Computed values

| formula | system | functional | remark | Cu 2p3/2 binding energy (referenced to the Fermi level, calibrated to one measured line) [eV] | ΔE_B(Cu 2p3/2) relative to the substrate line [eV] | ΔBE_initial(Cu 2p3/2) vs. substrate peak [eV] | Cu 2p3/2 final-state shift vs. the substrate line [eV] |
|---|---|---|---|---|---|---|---|
| bare Cu(111) slab | surface Cu atom (bonded to 9 Cu, and to O of the adsorbate; 0.1 Å above the adsorbate-free surface's top heavy atom) beside intact adsorbed PO(OMe)3, 1.14 nm⁻² coverage | r²SCAN ΔSCF on r²SCAN+rVV10 geometries | its lab check passed, but had no case like this | 932.41 | -0.39 | -0.39 | 0.00 |